[rev-vdW-DF2] reaction Ti(CH3CH(CH3)OH)(CH3CH(CH3)O)3N* → Ti(CH3CH(CH3)O)3N* + CH3CH(CH3)OH* on N/Ti-terminated TiN(100): TS Ti···O distance (bond cleavage) = 3.68 angstrom, modulus of the imaginary harmonic frequency of the transition structure on a rigid slab = 55 cm⁻¹, total net Bader charge of the adsorbed species in the TS geometry = -1.21 e, ZPE correction to the forward barrier = -0.02 eV
[rev-vdW-DF2] reaction Ti(CH3CH(CH3)O)4* + H* → Ti(CH3CH(CH3)O)3* + CH3CH(CH3)OH* on Si-terminated C49-TiSi2(021) (axes a < c < b) (remark: the saddle is only one stage's, and another may be higher; a lower path, on which other bonds change too, may exist; DFT didn't follow the whole path): TS Ti···O distance (bond cleavage) = 2.19 angstrom, length of the forming O-H bond in the transition state = 1.32 angstrom, modulus of the imaginary harmonic frequency of the transition structure on a rigid slab = 1330 cm⁻¹, total net Bader charge of the adsorbed species in the TS geometry = -0.40 e, ZPE correction to the forward barrier = -0.11 eV
[rev-vdW-DF2] reaction Ti(CH3CH(CH3)O)4* + H* → Ti(CH3CH(CH3)O)3* + CH3CH(CH3)OH* on Al-terminated Al3Ti(110) (remark: the saddle is only one stage's, and another may be higher; DFT didn't follow the whole path): TS Ti···O distance (bond cleavage) = 2.07 angstrom, length of the forming O-H bond in the transition state = 1.29 angstrom, modulus of the imaginary harmonic frequency of the transition structure on a rigid slab = 1212 cm⁻¹, total net Bader charge of the adsorbed species in the TS geometry = -1.62 e, ZPE correction to the forward barrier = -0.06 eV
[rev-vdW-DF2] the reaction Ti(CH3CH(CH3)O)2* + H* → Ti(CH3CH(CH3)O)* + CH3CH(CH3)OH* on Al-terminated γ-TiAl(110) (remark: the saddle is only one stage's, and another may be higher; DFT didn't follow the whole path): TS Ti···O distance (bond cleavage) = 3.25 angstrom, length of the forming O-H bond in the transition state = 0.98 angstrom, modulus of the imaginary harmonic frequency of the transition structure on a rigid slab = 34 cm⁻¹, total net Bader charge of the adsorbed species in the TS geometry = -0.14 e, ZPE correction to the forward barrier = 0.10 eV